With r²SCAN, we obtain for the neutral oxygen vacancy (V$_{\mathrm{O}}$) in Na$_{2}$CuO$_{2}$ [Immm] (oxygen chemical potential at its upper limit) a formation energy of 3.27 eV. With r²SCANh, we obtain for Be$_{16}$Si$_{16}$BiAs$_{31}$ [C2] a calculated electronic band gap E$_{g}$ with SOC included of 1.51 eV, a mass density of 4.26 g/cm³ and a decomposition energy (negative if stable) of 17 meV per atom.